Q: What does r2SCAN+rVV10+SOC give for Pb5CdS6 in P-3m1?
A: The computed band gap is 0.37 eV.

Q: What does PBEsol give for a substitutional La impurity at the Sr site (next to 3 Au and 4 Cu) in Sr2AuCu in P21/m (1 out of 16)?
A: The substitution energy is 0.05 eV.

Q: What does rSCAN give for InGa2AlSe6 in C2/c (remark: doubtful: it includes the strain energy of another functional's geometry)?
A: The formation energy is -0.71 eV/atom.

Q: What does HSE06 give for a neutral interstitial Li atom in ordered Ga0.75Al0.25P0.5Sb0.5 in Amm2 (cell size N_atoms = 32)?
A: The computed widest gap near the Fermi level is 0.816 eV and the computed gap between filled and empty levels is 0.000 eV.

Q: What does PBEsol give for KAg2SbSe4 (100) in I-42m (film thickness 10.5 Å)?
A: The ionization energy is 4.75 eV.

Q: What does PBEsol give for a neutral S vacancy (next to 1 Nb and 2 Sn) in a sheet of NbSn2S6 (27-atom cell, from the pure elements)?
A: The formation energy is 1.51 eV.

Q: What does r2SCAN give for Al substituting for In in In2Ga5Sb7 in P1 (1 in 4)?
A: The computed widest gap near the Fermi level is 0.450 eV and the computed gap between filled and empty levels is 0.450 eV.

Q: What does r2SCAN+SOC give for potassium chromium disulfide (10-10) in P-3m1 (film thickness 12.4 Å) (remark: doubtful: it includes the strain energy of another functional's geometry)?
A: The surface energy is 0.49 J/m2.

Q: What does MACE-MPA-0 (machine-learned potential) give for UNi2As2 (100) in P4/nmm (film thickness 8.3 Å)?
A: The surface energy is 0.87 J/m2.

Q: What does r2SCAN give for a neutral As vacancy (site 3 of 4) in Zr7As4 in P-1 (44-atom cell)?
A: The mean outward shift of the defect site's first shell of neighbours is 0.008 Å and the largest shift of a host atom is 0.207 Å.

Task: estimate the HSE06 result for ordered Al0.75In1.25O3 in Imm2.
Answer: mean distance from In to its 5 nearest neighbours 2.125 Å

Q: What does LAK give for ordered Sr1.5Ca1.5Sn5 in C2 (remark: doubtful: it includes the strain energy of another functional's geometry)?
A: The energy of mixing from Sr3Sn5 and Ca3Sn5 in the Cmcm structure is 16.73 meV/atom.